First-principles data

r2SCAN with HSE06 band edges predicts that PdSn on top of InP(001) (remark: this method failed its lab check) has an n-SBH of 0.50 eV and a p-SBH of 0.83 eV.